crystal, space group, case, functional, remark, result
α-cristobalite SiO2(101) with a surface Cl concentration of 4.9 × 10¹⁴ atoms/cm², -, "etch step (*O)SiCl3 + HCl(g) + H2O(g) → *OH + H2O(g) + SiCl4(g) (HCl breaking the last Si-O back bond, with H2O as the proton's relay; once the site has reacted with 2 HCl), computational cell spanning 1.63 nm² in the surface plane", r2SCAN+rVV10, -, bond length d_O–H in the product for the bond formed in the reaction 0.98 Å
"amorphous mixed oxide of indium, gallium and zinc in the atomic proportions 1:3:2", -, "O atom (bonded to 2 Ga and 2 Zn; to 2 Ga and 1 Zn without the defect; 3.79 Å from the defect) at an O vacancy (charge +2; the missing O was bonded to 2 Ga; nearest metals Ga at 1.6 Å, Ga at 2.7 Å, Zn at 2.8 Å, Ga at 3.1 Å and In at 3.5 Å)", r2SCAN, such values missed their lab check; a learned potential made the glass; includes a lasting rearrangement of the glass, C_Q(¹⁷O) 1.46 MHz; asymmetry parameter η of the electric field gradient tensor 0.45
β-trisilicon tetranitride, -, "Ge_Si-P_Si pair, N↑ − N↓ equivalent to 1 μB at q = 0 and 0 μB at q = -1, higher-lying local minimum at q = 0", HISS, "one charge is never the lowest (negative U); it has rearranged away from the named sites; one vibration describes it poorly; such barriers missed their lab check, and real ones can be far lower", "ΔEb for electron capture, q = 0 (classical, from potential energy curves along the configuration coordinate) 0.01 eV; electron capture barrier from Marcus theory (initial charge state 0) 0.02 eV; Marcus barrier for hole capture in charge state -1 0.05 eV"
the aqueous oxidation of the Si-Si bond of Si(SiH3)(SnH3)(OH)-SiH3 (a cluster model of SiGeSn) by H2O2, -, "3 further explicit waters, etchant at 1 mol/L, multistep oxidation", ωB97M-V/SMD//B3LYP-D4, this method missed its lab check, "complexation free energy at 25 °C (reactant complex minus separated reactants) 23.2 kJ/mol; Gibbs free energy of the first transition state (Si-O bond formation and H transfer) relative to the separated reactants at 25 °C 66.0 kJ/mol; ΔG of the adduct intermediate with respect to the separate reactants at 25 °C 65.2 kJ/mol; Gibbs free energy of TS2 (Si–O bond formation, Si–Si and O–O bond cleavage, 2 H transfers) relative to the separated reactants at 25 °C 112.9 kJ/mol; G_rel of the product complex (25 °C, reference: infinitely separated reactants) -498.9 kJ/mol"
lone Cu adatom on two epitaxial Co monolayers strained to the in-plane lattice of the underlying Rh(111), -, -, transition-state theory on RPBE with PBEsol's prefactor, "not checked against measurements; the adatom is metastable, as it's lower once it enters or rearranges the surface; the added element's arrangement is assumed; the prefactor is assumed, and may be tenfold off", exchange rate per path with a surface atom at 25 °C 1.3 s⁻¹; exchange rate per path with a surface atom at 100 °C 380 s⁻¹; exchange rate per path with a surface atom at 250 °C 240000 s⁻¹; exchange rate per path with a surface atom at 400 °C 8.8e+06 s⁻¹
a layer of atomic N on the Mo/Si-terminated tetragonal MoSi2(110) surface, -, 5.6 N atoms/nm², r2SCAN+rVV10 on rescaled rev-vdW-DF2 geometries, the same calculation in rev-vdW-DF2 missed its lab check on pure metals, "reaction energy per N atom for NH3(g) → N* + 3/2 H2(g), negative if exothermic 0.06 eV"
one B atom on unsupported pristine monolayer WS2 in the 1H phase, -, at the TS for diffusion through the layer, RPBE-D3(0) on r2SCAN+rVV10 geometries, bonds of the sheet break open, total spin magnetic moment 1 μ_B
wurtzite AlN, P63mc, "Sc on Al's site next to Zr on Al's site, charge 0, spin 1/2, about C1 symmetry, nucleus: Al with 4 N at 1.84 to 1.91 Å, 5.35 Å from the atom with the most spin", PBEsol on HSE06 geometries, -, aluminum-27 nuclear quadrupole coupling eQV_zz/h 2.94 MHz; Voronoi atomic spin population ρ 0.005 electrons
exchange reaction GeH3CH3(g) + Al(CH3)3(g) → GeH2(CH3)2(g) + AlH(CH3)2(g), -, -, ωB97M-V//ωB97X-D3(BJ), not checked against measurements, activation enthalpy at 298 K relative to the separated reactants on the singlet surface 103.9 kJ/mol
PF* → F* + P* on Al/Ru-terminated RuAl(110), -, -, rev-vdW-DF2, not checked against measurements, reaction energy at infinite separation of the adsorbed species -0.56 eV
bare m-HfO2(-111) surface with HF added (0.8 per nm²), -, "recoil ejection of HfF from the surface, HfF kicked as a unit along the outward surface normal, shared ligands included, bound by 6 Hf-O and 1 F-Hf bonds, Hf 1.71 Å below the topmost atom, 1.31 nm² supercell, T = 0 K", r2SCAN molecular dynamics, "not checked against measurements; may be off, as the trajectory didn't conserve energy well", "kinetic energy left in the outward centre-of-mass motion of HfFO(OH) once free of the surface, estimated for a recoil of 16.88 eV 0.06 eV"
aqueous oxidation of the Si-Si bond of SiH(NH2)2-SiH3 (a cluster model of silicon-rich nitride) by HO2⁻, -, "pathway other than the lowest located, oxidation via two or more elementary steps, 3 additional waters treated explicitly, 1 molar etchant", ωB97M-V/C-PCM//B3LYP-D4, this method missed its lab check, "ΔG‡(25 °C, largest rise from reactants or any earlier minimum) 52.5 kJ/mol"
Bi_3 cluster on the bare WC(0001) surface with W as the outermost layer, -, most stable flat-lying geometry, r2SCAN+rVV10, -, minimum intra-cluster Bi-Bi bond length 3.55 Å; shortest distance to a surface W atom 2.82 Å; Bader charge transfer from the cluster to the support (positive when the cluster loses electrons) -0.57 e; net Hirshfeld spin moment of the cluster 0.0 μ_B; adhesion energy from a single-point free-cluster reference at the supported geometry (positive if bound) 10.88 eV
ordered Hf0.5Zr0.5O2, #7, "Ga_Hf-Ga_Hf pair, polar orthorhombic phase, Hf and Zr in alternate (001) planes, charge -1, spin 1/2, about C1 symmetry, nucleus: Hf with 7 O at 2.04 to 2.31 Å, 3.6 Å from the atom with the most spin", HSE06, this charge is never the stable one; the isotropic part lacks core polarization, ¹⁷⁷Hf Fermi contact hyperfine interaction -7.31 MHz; axial part (A∥ − A_iso)/2 of the ¹⁷⁷Hf hyperfine tensor 0.59 MHz
"amorphous mixed oxide of indium, gallium and zinc in the atomic proportions 10:1:1", -, "In atom (with a share of the trapped electrons; neighbours O at 2.09, 2.12, 2.12 and 2.20 Å; nearest metal Ga at 2.81 Å; 2.05 Å from the defect) at an O vacancy with one H 2.5 Å away (charge -1; as H on metal; the missing O was bonded to 3 In and 1 Ga; the metals nearest to the vacant site are Ga at 1.6 Å, In at 2.1 Å, In at 2.2 Å, In at 2.4 Å and In at 3.6 Å)", r2SCAN, "not checked against measurements; a learned potential made the glass; the structure isn't a minimum in HSE06; metals trap two of the electrons, and in HSE06 such forms are almost never as stable as charge +1; without the cell's charged background, about 0.2 eV higher per unit of positive charge; with the core hole its sign may differ", "In 1s binding energy shift in the initial-state approximation, relative to the In mean in the pristine film 0.20 eV; initial-state chemical shift of the In 1s XPS binding energy from the same atom's defect-free value -0.03 eV"
amorphous In-Ga-Zn oxide (In:Ga:Zn = 2:1:2), -, "O atom (bonded to 1 In, 1 Ga and 2 Zn; 3.42 Å from the defect) at interstitial H (charge -1; as a hydroxyl; nearest metals Zn at 2.6 Å, Zn at 2.7 Å, In at 2.7 Å, Ga at 3.0 Å and Zn at 3.2 Å)", r2SCAN, "such values missed their lab check; a learned potential made the glass; it may ionize in a larger cell; metals trap two of the electrons, and in HSE06 such forms are almost never as stable as charge +1; includes a lasting rearrangement of the glass", C_Q(¹⁷O) -3.66 MHz; asymmetry parameter η of the electric field gradient tensor 0.41
As dangling bond (backed by two Ga and one As) with added OH near the interface of Al2O3 on As-terminated GaAs(001), -, "in GaAs, 1.2 Å from the lower As-terminated GaAs(001)/Al2O3 interface (no. 2)", r2SCAN, one site in one model; the passivant doesn't stay bonded at the defect; the defect moves or rebonds away from this site; its depth differs with its charge; this method missed its lab check, "equilibrium O-H bond length, charge state -2 1.015 Å; harmonic O-H stretching-mode wavenumber (q = -2) 2723 cm^-1; harmonic O–deuterium stretch wavenumber, q = -2 1983 cm^-1"
2H-tungsten(IV) selenide, -, "Mo_W-P_Se pair, 2H polytype, at the measured lattice, charge 0, Cs symmetry, local vibrational mode: the 2nd highest of 3, mainly a stretch of W-P", HSE06, -, ω_harm 364 cm^-1
substitutional Y on the Ta site in amorphous Ta50N32O18, -, unweighted average over sites, r2SCAN, not checked against measurements; a learned potential made the glass, substitution energy with bulk Y and bulk Ta as reference states -0.27 eV
interface model of monoclinic HfO2(001) on a-SiO2, -, O atom (bonded to 1 Si at 1.69 Å and 2 Hf at 2.14 to 2.19 Å; 2.7 Å from the defect's centre; 0.1 Å into the monoclinic HfO2 from the interface) at an O vacancy with added N (charge -1; 0.3 Å into the monoclinic HfO2 from the interface) in a stack, r2SCAN ΔSCF on HSE06 geometries, atoms' shifts narrowly missed their lab check; one small model of the interface, ΔEB(O 1s) relative to the average inside defect-free monoclinic HfO2 0.50 eV
H-terminated Si0.5Ge0.5(100)-(2×1) with one H per dimer atom, -, "etch step (*Ge)(*Si)(*SiH)GeF + HF(g) + H2O(g) → (*Si)(*SiH)GeF2 + *GeH + H2O(g) (HF breaking the Ge-Ge back bond, with H2O as the proton's relay), Ge bound before reaction to one F (1.77 Å), two Si (2.40 and 2.47 Å) and another Ge (2.44 Å), of which the 2.44 Å bond breaks, 1.22 nm² in-plane cell", transition-state theory on HSE06-D3(BJ)//r2SCAN+rVV10, r2SCAN+rVV10 missed its lab check on barriers; one random arrangement of the alloy, log10 of the rate constant in s⁻¹ for reaction from the adsorbed state at 25 °C -17.7; log10 of the rate constant in s⁻¹ for reaction from the adsorbed state at 250 °C -5.3; log10 of the rate constant in s⁻¹ for reaction from the adsorbed state at 600 °C 1.4
wurtzite gallium mononitride, #186, "Ca_Ga-Ca_Ga pair, energetically preferred configuration in each charge state", HSE06, the pair may not be bound; not checked against measurements, "hydrostatic strain-induced shift in formation energy for charge state q = -2 at ΔV/V = -1.5%, with EF at the valence band maximum 430 meV; hydrostatic strain-induced shift in formation energy for charge state q = -2 at ΔV/V = +1.5%, with EF at the valence band maximum -423 meV; change in defect formation energy at -2% biaxial strain in the (001) plane for charge state -2, with the Fermi level at the VBM 893 meV; change in defect formation energy at +2% biaxial strain in the (001) plane for charge state -2, with the Fermi level at the VBM -1250 meV; formation energy at -1% strain under [100] uniaxial stress relative to the unstrained crystal, charge state -2, energetically most favourable orientation, Fermi level at the valence band maximum 78 meV; formation energy at +1% strain under [100] uniaxial stress relative to the unstrained crystal, charge state -2, energetically most favourable orientation, Fermi level at the valence band maximum -241 meV"
clean β-Ga2O3(010) surface, -, "surface Ga atom (bonded to 3 O, and to Cl of the adsorbate; 0.2 Å below the adsorbate-free surface's top heavy atom) beside intact adsorbed SiMe3Cl, coverage = 0.73/nm2", HSE06 ΔSCF on r2SCAN+rVV10 geometries, "its lab check passed, but had no case like this; the surface is metastable, as it has a lower form; at best metastable, as a reacted form is lower", ΔBE(Ga 2p3/2) vs. the substrate peak 0.23 eV
diamond cubic elemental silicon, -, "Au_Si-Se_Si pair, charge 0, spin 1/2, about Cs symmetry, nucleus: Si with 3 Si at 2.32 to 2.36 Å and 1 Au at 2.37 Å, 2.37 Å from the atom with the most spin, mean of 2 alike", HSE06, sensitive to the k-mesh; the isotropic part lacks core polarization, eigenvalue of A(²⁹Si) closest to zero -88.8 MHz; middle principal silicon-29 HFC value by magnitude -90.4 MHz; ²⁹Si HF tensor principal value Aii (largest in magnitude) -156 MHz
"amorphous mixed oxide of indium, gallium and zinc in the atomic proportions 3:1:2", -, "Zn atom (bonded to 4 O; 2.84 Å from the defect) at interstitial H (charge +1; as a hydroxyl; nearest metals Zn at 2.3 Å, Zn at 2.5 Å, Zn at 2.8 Å, Ga at 3.1 Å and Zn at 3.1 Å)", LAK on r2SCAN geometries, such values missed their lab check; a learned potential made the glass, C_Q(⁶⁷Zn) 12.9 MHz
"F-covered monoclinic ZrO2(-111), 18.0 F atoms/nm²", -, "ligand transfer F* + SiBr4 → Br* + SiFBr3, which hands Br to a top Zr atom (originally bonded to 5 F and 3 O), simulation cell with a 1.33 nm² cross-section parallel to the surface", ωB97M-V//r2SCAN+rVV10, "not checked against measurements; the starting site has a lower form; the surface is metastable, as it has a lower form", "adsorption energy of the reactant in the initial state, negative when bound -0.56 eV; energy of the adsorbed products relative to the separated reactants, before desorption -0.27 eV; reaction energy with the surface in its lowest-energy configuration found, separated reactants to separated products -0.11 eV"
Cd on W's site in free-standing monolayer 2H-WS2, -, -, HSE06, "such sites, shapes and spins missed their lab check", Bader charge of the Cd atom in charge state -1 0.93 e; nearest-neighbour Cd–S distance in charge state -2 2.59 Å; Bader charge of the Cd atom in charge state -2 0.95 e
RhSi, Pnma, Mo on Si's site, r2SCAN, -, net Bader charge of molybdenum 1.00 e; atomic magnetic moment of molybdenum 0 μ_B; defect relaxation volume 7.1 Å3; d_min(Mo-Rh) 2.41 Å; d_min(Mo-Si) 2.68 Å
rocksalt-structured Al0.67Sc0.33N with 8.33% of its cation sites taken by Zn and 8.33% by Si, -, "fully relaxed, single Al24Sc16Si4Zn4N48 SQS", LDA, the same calculation in r2SCAN+rVV10 missed its lab check, "energy difference from the wurtzite phase, E − E_wurtzite 87.2 meV per formula unit"
reaction Co(iPr-dad)2* → Co(CH3CH(CH3)NCHCNCH(CH3)CH3)(iPr-dad)* + H* on Si-terminated CoSi2(111) precovered with 16.1 Si per nm², -, "1.49 nm² cell, iPr-dad: 1,4-diisopropyl-1,4-diazabutadiene", r2SCAN+rVV10//rev-vdW-DF2, "the same calculation in rev-vdW-DF2 missed its lab check on clean surfaces' barriers; the barrier may be too high, as the path starts above the reactants' lowest state", "forward activation barrier from the adsorbed reactant 1.29 eV; transition-state level on the energy profile, with the gas-phase reactant as zero -0.37 eV"
CH3N(CH2)CH2 on Al-terminated NiAl(100), -, -, RPBE//rev-vdW-DF2, the same calculation in rev-vdW-DF2 missed its lab check, "formation energy relative to CH4(g), NH3(g) and H2(g) 2.59 eV"
MgO (magnesium monoxide), #225, "Cd_Mg, charge +1, spin 1/2, about D2h symmetry, nucleus: Mg with 6 O at 2.05 to 2.12 Å, 2.12 Å from the atom with the most spin, mean of 2 alike", r2SCAN on HSE06 geometries, -, ²⁵Mg quadrupolar coupling constant CQ 1.40 MHz; Voronoi atomic spin population ρ 0.005 electrons